Within r2SCAN+rVV10, La8PSe4S3 (R-3m) is found to have a reflectance dip wavelength of 550 nm and a R_min at the reflectivity dip of 11 %.

CaLaCuGe (F-43m) was studied in r²SCAN, where its reflectance dip wavelength equals 630 nm and its R_min at the reflectivity dip equals 43 %.

Within r²SCAN, MnCoIr2 (I-4m2) is found to have a reflectance dip wavelength of 570 nm and a R_min at the reflectivity dip of 62 %.

Ta5NbMo6 (Immm) was studied in r²SCAN, where its reflectance dip wavelength equals 490 nm and its R_min at the reflectivity dip equals 49 %.

Within r²SCAN, YAu3 (Fm-3m) is found to have a reflectance dip wavelength of 410 nm and a R_min at the reflectivity dip of 16 %.

Within r²SCAN, ScIrGe (P4/nmm) is found to have a reflectance dip wavelength of 670 nm and a R_min at the reflectivity dip of 37 %.

Within r²SCAN, Hf2Se3 (C2/c) is found to have a reflectance dip wavelength of 540 nm and a R_min at the reflectivity dip of 20 %.

ordered BaMg0.75Zn0.25 (P4/mmm) was studied in r²SCAN, where its reflectance dip wavelength equals 700 nm and its R_min at the reflectivity dip equals 47 %.